DFT results

reaction Ir(hfac)* → Ir* + hfac* on Ir(211), hfac: hexafluoroacetylacetonate | RPBE//rev-vdW-DF2 (remark: this method puts whole depositions too far uphill) | reaction energy relative to isolated adsorbed species, without coadsorbate interactions: -0.12 eV
diamond-cubic germanium, indium interstitial migration, path: the lowest for long-range travel, charge +1 | DFT (r2SCAN) (remark: a rival form or path lies close; this method missed its lab check) | lowest principal value of the elastic dipole difference, saddle point minus orientation-averaged ground state (positive = expansive): -3.2 eV | second-largest eigenvalue of the migration dipole tensor P$_{sad}$ − ⟨P$_{gs}$⟩, ground state averaged over its orientations, positive sign for dilation: 3.9 eV | ΔP$_{max}$, largest principal elastic dipole of the transition state after subtracting the orientation-averaged ground-state dipole (positive for dilatation of the crystal): 7.2 eV
the gas-phase dissociation InCl3(NMe3)⁺ (in loosely held pieces) → InCl2(NMe3) + Cl⁺ | ωB97M-V//ωB97X-D3(BJ) (remark: not checked against measurements) | ΔE of dissociation at 0 K: 8.16 eV
Cl-loss channel forming RuCl(NH2)⁻ in DEA to gaseous RuCl2(NH2) | PBE0-D3(BJ)//ωB97X-D3(BJ) (remark: not checked against measurements) | 0 K thermochemical limit for the reaction: 1.41 eV
titanium disilicide (TiSi$_2$) in No. 70, C54 structure, axes b < a < c, in tension along [010], other stresses relaxed | DFT (PBEsol) | true tensile stress at 1% strain: 3.10 GPa | true tensile stress at 2.5% strain: 7.35 GPa | true tensile stress at 5% strain: 13.5 GPa | true tensile stress at 7.5% strain: 18.4 GPa | true tensile stress at 10% strain: 22.4 GPa | true tensile stress at 12.5% strain: 25.6 GPa
4H-silicon carbide, 4H polytype, quasi-cubic (k) C site | DFT (PBEsol) | onsite force constant Φ$_{ii}$ of the carbon atom along any direction: 24.3 eV/Å²
a-SiO$_2$ with a surface OH coverage of 4.1 per nm², reaction O-H* + GeCl4 → O-GeCl3* + HCl, 1.45 nm² cell, gas at 10 Pa | transition-state theory on r²SCAN+rVV10 (remark: this method missed its lab check on sticking probabilities; a higher saddle may lie on the way; one patch of a glass that a learned potential made; the adsorbed and transition states count from slightly different forms of the surface; the slab has a lower form) | log10 of the net turnover frequency in s⁻¹ at 150 °C, neglecting competing reactions: -4.7 | log10 of the net turnover frequency in s⁻¹ at 250 °C, neglecting competing reactions: -3.9 | log10 of the net turnover frequency in s⁻¹ at 350 °C, neglecting competing reactions: -3.3 | log10 of the net turnover frequency in s⁻¹ at 450 °C, neglecting competing reactions: -2.9
HfO$_2$ + 25 at.% Zr (cation basis), orthorhombic Pbca, antipolar, stress-free, one quasi-random Hf24Zr8O64 cell | r²SCAN+rVV10 | CN_eff(Zr): 6.8 | average bond length of Zr: 2.147 Å | CN_eff(Hf): 6.9 | average bond length of Hf: 2.135 Å | CN_eff(O): 3.5 | average bond length of O: 2.136 Å
ferroelectric o-phase (Pca21) Hf$_{0.5}$Zr$_{0.5}$O$_2$ (001) layer between two grounded W (110) contacts, 8 cation planes thick, ordered alloy, bcc W strained to fit the film, abrupt single-domain model, polarization counted from cubic fluorite, with 1/2 F added for each outermost cation at its top interface, polarized toward the top interface | PBEsol on r²SCAN+rVV10 geometries (remark: not checked against measurements) | Φ$_n$(top interface) − Φ$_n$(stoichiometric top interface): 0.06 eV
cobalt disilicide (CoSi$_2$) in No. 225, fluorite-type structure, under a constant hydrostatic pressure of 8 GPa, in tension along [111], other stresses relaxed, stress and strain counted from the hydrostatic state | DFT (r2SCAN) (remark: the structure may change to another form before the highest stress; past the first instability in r2SCAN) | min. Si-Si distance at max. stress (neighbors defined at zero strain): 2.48 Å | largest separation of initially neighboring silicon atoms at the highest stress reached: 3.22 Å | d$_{min}$(Co–Si) at peak stress (neighbor pairs of the unstrained lattice): 2.35 Å | largest separation of initially neighbouring cobalt and silicon atoms at the highest stress reached: 2.75 Å
amorphous InGaZnO_x (In/Ga/Zn molar ratio 4/2/3), O atom (bonded to 3 In and 1 Zn; 2.53 Å from the defect) at an O vacancy (charge 0; the missing O was bonded to 4 In; nearest metals In at 2.2 Å, In at 2.2 Å, In at 2.4 Å, In at 2.4 Å and In at 3.1 Å) | HSE06 on r²SCAN geometries (remark: such values missed their lab check; a learned potential made the glass) | NQCC C_Q for ¹⁷O: 5.79 MHz
H-covered Si(001)-(2×1) with unrebonded SB step edges, apart from the reacting sites, reaction SnCl4(g) → SnCl3* + Cl* (dissociative adsorption) at two neighbouring atoms of a step's edge (bare Si and bare Si), 4.73 nm² cell | r²SCAN+rVV10 (remark: not checked against measurements) | reaction energy at the most stable site found, from separated reactants to product: -3.02 eV
gas-phase dissociative ionization e⁻ + WCp(NO) → W(NO)⁺ + Cp + 2 e⁻ | ωB97M-V//ωB97X-D3(BJ) (remark: not checked against measurements; a ground state's spin is unsure; spin-contaminated) | 0 K thermochemical limit for the reaction: 12.23 eV
gas-phase ion-pair formation e⁻ + BMeI → BI⁻ + CH3⁺ + e⁻ | B2GP-PLYP-D3(BJ)//ωB97X-D3(BJ) (remark: not checked against measurements) | 0 K thermochemical limit for the reaction: 12.24 eV
o-hafnium dioxide in No. 29, zirconium dopant on a hafnium site, with the pure elements as reservoirs | hybrid DFT (HSE06) (remark: a hybrid suits this metal reservoir poorly; not checked against measurements) | defect formation energy at mid-gap: 0.12 eV | most stable charge state with the Fermi level at midgap: 0.00 e | defect formation energy of the 0 charge state for E$_F$ at the valence band edge: 0.12 eV | defect formation energy of the -4 charge state for E$_F$ at the valence band edge: 22.48 eV
amorphous InGaZnO_x (In/Ga/Zn molar ratio 2/2/1), Ga atom (bonded to 4 O; 3.09 Å from the defect) at interstitial H (charge -1; as a hydroxyl; nearest metals Zn at 2.4 Å, In at 2.7 Å, In at 2.8 Å, Ga at 2.9 Å and In at 3.1 Å) | DFT (r2SCAN) (remark: not checked against measurements; a learned potential made the glass; metals trap two of the electrons, and in HSE06 such forms are almost never as stable as charge +1; without the cell's charged background, about 0.2 eV higher per unit of positive charge; with the core hole its sign may differ) | Ga 1s binding energy shift without final-state effects, relative to the Ga average in the defect-free film: 0.12 eV | Ga 1s binding energy shift without final-state effects, relative to the same atom in the absence of the defect: -0.10 eV
NO-covered Al/Co-terminated CoAl(110), 0.91 nm² cell | r²SCAN+rVV10//rev-vdW-DF2 (remark: not checked against measurements; lies above a mixture of thinner and denser layers in rev-vdW-DF2; the slab's lower magnetic state isn't used) | E$_{ads}$ per adsorbate at 16.5 nm⁻² (average, negative = bound): -1.56 eV
InGaZnO$_4$ in the amorphous phase, Ga atom (neighbours O at 1.85, 1.93, 1.93, 1.96 and 2.09 Å; nearest metal Zn at 3.04 Å; 2.68 Å from the defect) at interstitial H (charge +1; as a hydroxyl; nearest metals In at 2.5 Å, Ga at 2.6 Å, Ga at 2.7 Å, Zn at 2.7 Å and In at 3.0 Å) | HSE06 on r²SCAN geometries (remark: such values missed their lab check; a learned potential made the glass) | ⁷¹Ga QCC (C_Q): 18.0 MHz | EFG tensor asymmetry: 0.35
calcium-doped Hf$_{0.5}$Zr$_{0.5}$O$_2$, antipolar orthorhombic phase (Pbca), 3.12% of cation sites doped, 1.56% of oxygen sites vacant as compensation, clamped to the polar phase's (111) plane at -3% biaxial strain, in its own lowest orientation, one quasi-random Zr16Hf15CaO63 cell | r²SCAN+rVV10 (remark: not checked against measurements) | pseudocubic short-axis length: 4.971 Å | pseudocubic lattice parameter b$_{pc}$, with a$_{pc}$ ≤ b$_{pc}$ ≤ c$_{pc}$: 5.040 Å | longest edge of the pseudocubic cell: 5.187 Å
reactant complex of the gas-phase abstraction Ru(EtCp)(dmpd) + H → Ru(cyclo[C(CHCH3)CHCHCHCH])(dmpd) + H2, doublet; dmpd: 2,4-dimethylpentadienyl | ωB97M-V//ωB97X-D3(BJ) (remark: not checked against measurements) | enthalpy change from the free reactants at 298 K: 0.3 kJ/mol
Mo(C$_2$H$_4$)I$_3$/Mo(110) adsorption system | r²SCAN+rVV10//rev-vdW-DF2 (remark: the same calculation in rev-vdW-DF2 missed its lab check; some starts fell apart, so it may be short-lived) | E$_f$ (vs. Mo(s), CH$_4$(g), HI(g), H$_2$(g)): -5.98 eV
a free-standing (0001) film of 4 cation layers cut from hexagonal (P-3m1) La2O3, indexed on a 3.9 × 3.9 × 6.1 Å cell, 2×2 cell, with 7 H2O taken up on each face per 53 Å² cell | r²SCAN+rVV10 (remark: not checked against measurements; the film left that phase as it relaxed, and what it became depends on the search; the phase may yet survive in DFT; some molecules are loosely bound and turn easily; sensitive to the arrangement of H; the k-mesh can miss a band edge) | mean IE of the two faces: 5.33 eV | mean of the top- and bottom-surface EAs: 0.82 eV | calculated band-gap energy (counting any surface states): 4.5 eV
monolayer InSe on a polar monolayer of α-In2Se3, 1×1 on 1×1 cells, the polar layer strained to fit, the polar layer's dipole away from InSe, which lies on its sixfold side | HSE06 on r²SCAN+rVV10 geometries (remark: not checked against measurements) | valence band maximum of InSe relative to that of the polar layer: 0.527 eV | valence band maximum of InSe relative to the vacuum level below the polar layer: -4.999 eV
gallium(III) nitride (GaN) in No. 186, Ti_Ga at an a-type edge threading dislocation, Burgers vector 1/3⟨11-20⟩, line along [0001], glide plane (1-100), core structure: 5/7 ring, one defect per 10.4 Å of line | DFT (r2SCAN) (remark: this method missed its lab check in Si; the core shifts or is rebuilt, so it depends on the defects' spacing) | segregation energy to the dislocation with E$_F$ at VBM + 1.14 eV, sign chosen so that positive means attraction: 0.45 eV | segregation energy to the dislocation with E$_F$ at VBM + 1.99 eV, sign chosen so that positive means attraction: 1.52 eV
disilicon dinitride oxide (Si$_2$ON$_2$) in No. 36, iridium dopant on a silicon site | DD-RSH-CAM | shortest Ir–O separation, defect charge -1: 1.97 Å | displacement of Ir from the lattice site in charge state -1: 0.43 Å | shortest Ir–O separation, defect charge -2: 2.00 Å | displacement of Ir from the lattice site in charge state -2: 0.47 Å | shortest Ir–N separation, defect charge -3: 2.02 Å | displacement of Ir from the lattice site in charge state -3: 0.70 Å
fluorinated wurtzite ZnO(10-10), with 11.9 F per nm², surface Zn atom (bonded to 3 F and O; 1.4 Å below the surface's top heavy atom; one of 4 alike) | r²SCAN ΔSCF on r²SCAN+rVV10 geometries (remark: its lab check passed, but had no case like this; the surface is metastable, as it has a lower form; its calibration, in a metal, may not carry over) | vacuum-referenced Zn 2p3/2 core-level binding energy calibrated against one experimental peak: 1028.73 eV
clean NiSi(010) (Pnma setting, b the shortest axis), surface Si atom (bonded to 4 Ni and Si, and to C of the adsorbate; 0.1 Å above the adsorbate-free surface's top heavy atom) beside reacted acetic acid (split into C2H3O (on Ni and Si) and OH (on Si)), coverage 0.89 per nm² | r²SCAN on r²SCAN+rVV10 geometries (remark: the thin slab distorts; the surface is metastable, as it has a lower form; other products may be lower) | ground-state Bader charge of Si: 1.02 e | final-state partial charge on Si from Bader analysis, including the charge of the core hole: 0.18 e
gas-phase reaction SiCl3(CH2CH2CH3) + Si(OCH3)(OSiH3)3 → Si(OSiH3)3(OSiCl2(CH2CH2CH3)) + CH3Cl, second reactant: a molecular model of a methoxy group; surface modeled: silica | PBE0-D3(BJ)//ωB97X-D3(BJ) (remark: not checked against measurements) | enthalpic barrier at 298 K from infinitely separated reactants along the singlet reaction path: 227.5 kJ/mol
ZnO (P63mc) with Mg on 2.78% of the Zn sites (1.2×10²¹ cm⁻³), periodic array of neutral dopants, at the undoped r2SCAN lattice, no spin-orbit coupling | HSE06 on r²SCAN geometries (remark: this method missed its lab check) | calculated bandgap shift upon doping, measured between the host-like band edges: 0.062 eV
NiAl(110) slab, initially bare, with S surface coverage of 13.0 atoms per square nanometre, reaction S(g) → S(surface), 0.92 nm² cell | rev-vdW-DF2//r²SCAN+rVV10 (remark: r2SCAN+rVV10 missed its lab check; a rebuilt layer, which a real surface needn't reach) | ΔE$_r$ averaged over coverage from 0 to this value: -4.35 eV
zincblende SiGe, silicon-site vacancy, an ordered alloy, charge -1, spin 3/2, about Td symmetry, nucleus: Si with 4 Ge at 2.40 to 2.41 Å, 4.76 Å from the atom with the most spin, mean of 12 alike | PBEsol on HSE06 geometries (remark: the isotropic part lacks core polarization) | ²⁹Si Fermi contact term: 0.58 MHz | anisotropic HF interaction constant b for ²⁹Si (defined by A∥ = a + 2b): -0.16 MHz
gaseous Si(CF3)Cl2, name: dichloro(trifluoromethyl)silicon | binary-encounter-Bethe (BEB) theory on Hartree-Fock orbitals with an ωB97M-V threshold (remark: not checked against measurements) | ⟨σ$_{ion}$ v⟩ for Maxwellian electrons at kT_e = 2 eV: 1.7e-16 m³/s | ⟨σ$_{ion}$ v⟩ for Maxwellian electrons at kT_e = 3 eV: 1.5e-15 m³/s | ⟨σ$_{ion}$ v⟩ for Maxwellian electrons at kT_e = 5 eV: 1.1e-14 m³/s | ⟨σ$_{ion}$ v⟩ for Maxwellian electrons at kT_e = 10 eV: 6.8e-14 m³/s